Simulation summary

Calculations on gaseous IrI2⁺ (triplet, cation of: iridium diiodide) with ωB97X-D3(BJ) (remark: a ground state's spin is unsure) yield a Hirshfeld partial charge on iridium of 0.38 e, a Hirshfeld charge per I atom of 0.31 e, a Hirshfeld atomic spin population of iridium of 1.34 and a Hirshfeld atomic spin population of each I of 0.33.
With ωB97X-D3(BJ), we obtain for gaseous Ir(CO)(PF3)⁺ (singlet, cation of: carbonyl(trifluorophosphine)iridium) a Hirshfeld partial charge on iridium of 0.40 e, a net Hirshfeld charge on coordinated CO of 0.18 e and a PF3 Hirshfeld charge of 0.42 e.
Calculations on gaseous Ir(dmae)2⁺ (singlet, cation of: bis(2-dimethylaminoethoxo)iridium) with ωB97X-D3(BJ) yield a Hirshfeld partial charge on iridium of 0.33 e and a Hirshfeld charge on each 2-dimethylaminoethoxo ligand of 0.33 e.
With ωB97X-D3(BJ), we obtain for gaseous IrS⁻ (triplet, anion of: iridium monosulfide) a Hirshfeld partial charge on iridium of -0.50 e, a Hirshfeld partial charge on sulfur of -0.50 e, a Hirshfeld atomic spin population of iridium of 1.55 and a Hirshfeld atomic spin population of sulfur of 0.45.
With ωB97X-D3(BJ), we obtain for gaseous IrI(CO)3⁺ (doublet, cation of: tricarbonyliodoiridium) a Hirshfeld partial charge on iridium of 0.19 e, a Hirshfeld partial charge on iodine of 0.20 e, an algebraically smallest Hirshfeld charge of an individual carbon monoxide ligand of 0.20 e, a maximum Hirshfeld ligand charge q_max(CO) of 0.21 e, a Hirshfeld atomic spin population of iridium of 0.52 and a Hirshfeld atomic spin population of iodine of 0.44.
With ωB97X-D3(BJ), we obtain for gaseous IrCl(CO) (name: carbonylchloroiridium) a Hirshfeld partial charge on iridium of 0.33 e, a Hirshfeld partial charge on chlorine of -0.31 e, a net Hirshfeld charge on coordinated CO of -0.02 e, a Hirshfeld atomic spin population of iridium of 1.97, a Hirshfeld atomic spin population of chlorine of 0.02 and a Hirshfeld spin on the bound CO of 0.01.
With ωB97X-D3(BJ), we obtain for gaseous Ir(MeCp)2⁺ (singlet, cation of: bis(methylcyclopentadienyl)iridium) a Hirshfeld partial charge on iridium of 0.26 e and a Hirshfeld charge on each methylcyclopentadienyl ligand of 0.37 e.
Calculations on gaseous IrClBr⁻ (triplet, anion of: bromochloroiridium) with ωB97X-D3(BJ) yield a Hirshfeld partial charge on iridium of -0.22 e, a Hirshfeld partial charge on chlorine of -0.39 e, a Hirshfeld partial charge on bromine of -0.40 e, a Hirshfeld atomic spin population of iridium of 1.78, a Hirshfeld atomic spin population of chlorine of 0.11 and a Hirshfeld atomic spin population of bromine of 0.11.
With ωB97X-D3(BJ), we obtain for gaseous Ir(O2CH) (name: (formato)iridium) (remark: a ground state's spin is unsure) a Hirshfeld partial charge on iridium of 0.24 e, a Hirshfeld charge on the formato ligand of -0.24 e, a Hirshfeld atomic spin population of iridium of 1.85 and a Hirshfeld spin population on the formato ligand of 0.15.
With ωB97X-D3(BJ), we obtain for gaseous IrO2I2⁺ (singlet, rearranged, cation of: diiododioxoiridium) a Hirshfeld partial charge on iridium of 0.58 e, a Hirshfeld charge per O atom of -0.14 e, a min. signed Hirshfeld charge on one I atom of 0.25 e and a maximum Hirshfeld partial charge among the I atoms of 0.45 e.
Calculations on gaseous IrO2(OH)2 (name: dihydroxodioxoiridium) with ωB97X-D3(BJ) yield a Hirshfeld partial charge on iridium of 0.72 e, a Hirshfeld atomic charge of each terminal O bound to the Ir centre of -0.25 e, a Hirshfeld charge of the least positive hydroxo (OH) ligand of -0.11 e, a highest sum of O and H Hirshfeld charges within one hydroxo ligand of -0.10 e, a Hirshfeld atomic spin population of iridium of 0.39 and a Hirshfeld Nα − Nβ for each terminal O on the central Ir of 0.31.
Calculations on gaseous Ir(acac)2⁺ (triplet, cation of: bis(acetylacetonato)iridium) with ωB97X-D3(BJ) yield a Hirshfeld partial charge on iridium of 0.52 e, a Hirshfeld charge on each acetylacetonato ligand of 0.25 e, a Hirshfeld atomic spin population of iridium of 1.54 and a Hirshfeld spin population on each acetylacetonato ligand of 0.23.
With ωB97X-D3(BJ), we obtain for gaseous Ir(C5Me5)(CO)2⁺ (doublet, cation of: dicarbonyl(pentamethylcyclopentadienyl)iridium) a Hirshfeld partial charge on iridium of 0.18 e, a Hirshfeld charge on the pentamethylcyclopentadienyl ligand of 0.60 e, a Hirshfeld charge on each CO ligand of 0.11 e, a Hirshfeld atomic spin population of iridium of 0.41, a Hirshfeld spin population on the pentamethylcyclopentadienyl ligand of 0.36 and a Hirshfeld spin per CO of 0.11.
Calculations on gaseous IrMe(CO) (name: carbonyl(methyl)iridium) with ωB97X-D3(BJ) yield a Hirshfeld partial charge on iridium of 0.11 e, a Hirshfeld charge of the methyl ligand of -0.05 e and a net Hirshfeld charge on coordinated CO of -0.06 e.
With ωB97X-D3(BJ), we obtain for gaseous Ir(hfac)(C2H4)2⁻ (doublet, anion of: bis(ethylene)(hexafluoroacetylacetonato)iridium) a Hirshfeld partial charge on iridium of 0.27 e, a Hirshfeld charge on the hexafluoroacetylacetonato ligand of -0.95 e, a Hirshfeld charge on each ethylene ligand of -0.16 e, a Hirshfeld atomic spin population of iridium of 0.00, a Hirshfeld spin population on the hexafluoroacetylacetonato ligand of 0.98 and a Hirshfeld spin population on each ethylene ligand of 0.01.
With ωB97X-D3(BJ), we obtain for gaseous IrMeF (name: fluoro(methyl)iridium) (remark: a ground state's spin is unsure) a Hirshfeld partial charge on iridium of 0.23 e, a Hirshfeld charge of the methyl ligand of 0.04 e, a Hirshfeld partial charge on fluorine of -0.27 e, a Hirshfeld atomic spin population of iridium of 0.99, a Hirshfeld spin on the Me ligand of 0.00 and a Hirshfeld atomic spin population of fluorine of 0.01.